{"formula": "underdense amorphous InGaZnO4 of density 5.53 g/cm³", "case": "metal with a share of the trapped electrons at an O vacancy (charge 0)", "xc": "HSE06 ΔSCF on r2SCAN geometries", "remark": "not checked against measurements; a learned potential made the glass; some sites may ionize in a larger cell; some sites include a lasting rearrangement of the glass", "In 3d core-level shift (CLS) from the mean In 3d BE of the defect-free film, maximum across the 25 sites that are In [eV]": 0.60, "site-to-site variation (1σ) in the In 3d core-level shift across the 25 sites where the atom in question is In [eV]": 0.39, "mean shift in In 3d core-electron binding energy (ΔCEBE) across the 3 sites whose first coordination shell is 3 O, measured from the In average in the defect-free film [eV]": 0.13, "mean shift in In 3d core-electron binding energy (ΔCEBE) across the 20 sites whose first coordination shell is 4 O, measured from the In average in the defect-free film [eV]": -0.44}